Task: estimate the r2SCAN with HSE06 band edges result for Cs vacancy in CsLiCN2 (P2/c) (in the growth that favours it most) (remark: further charges may be stable).
Answer: formation energy at the VBM for charge state 0 1.82 eV and formation energy at the VBM for charge state -1 2.56 eV

Task: estimate the r2SCAN+rVV10 with HSE06 band edges result for interstitial H in As2SeS2 (P21/c) (in the growth that favours it most).
Answer: formation energy at the VBM for charge state +1 0.08 eV and formation energy at the VBM for charge state -1 2.77 eV

Q: What does r2SCAN+rVV10 with HSE06 band edges give for P_i in 2H-tungsten disulfide (P6_3/mmc) (in the growth environment that most promotes this defect)?
A: The formation energy at the VBM for charge state +1 is 3.95 eV, the formation energy at the VBM for charge state 0 is 3.73 eV and the formation energy at the VBM for charge state -1 is 3.83 eV.

Task: estimate the r2SCAN with HSE06 band edges result for Mg_i in Mg4TiN4 (P-1) (in the growth environment that most promotes this defect) (remark: further charges may be stable).
Answer: formation energy at the VBM for charge state +2 -0.34 eV, formation energy at the VBM for charge state +1 1.57 eV and formation energy at the VBM for charge state 0 4.22 eV